Simulation summary

Q: What does LAK on r²SCAN geometries give for Sn-substituted 3C-SiC (F-43m) at a doping level of 3.0×10²¹ atoms/cm³ (6.25% of C lattice positions) (periodic array of neutral dopants, at the undoped r2SCAN lattice, no spin-orbit coupling) (remark: not checked against measurements; the valence band edge is ill-defined)?
A: The calculated mean energy of the lowest impurity band in the gap (above the valence band edge) is 0.53 eV, the calculated bottom of the lowest impurity band in the gap (above the valence band edge) is 0.30 eV, the calculated top of the lowest impurity band in the gap (above the valence band edge) is 1.28 eV, the filling of the lowest impurity band in the gap is 100 %, the share on Sn of the lowest impurity band in the gap is 37 % and the share on Sn's neighbors of the lowest impurity band in the gap is 23 %.

Q: What does HSE06 on r²SCAN geometries give for 4H-SiC:Te (P63mc, [Te] = 1.3×10²¹ cm⁻³, 2.78% of C sites) (periodic array of neutral dopants, site beside 4 Si (hexagonal), at the undoped r2SCAN lattice, site symmetry m, no spin-orbit coupling) (remark: not checked against measurements; another form is close in energy, and other methods may prefer it; the valence band edge is ill-defined)?
A: The calculated mean energy of the lowest impurity band in the gap (above the valence band edge) is 0.22 eV, the calculated bottom of the lowest impurity band in the gap (above the valence band edge) is -0.14 eV, the calculated top of the lowest impurity band in the gap (above the valence band edge) is 0.53 eV, the filling of the lowest impurity band in the gap is 100 %, the share on Te of the lowest impurity band in the gap is 27 % and the share on Te's neighbors of the lowest impurity band in the gap is 8 %.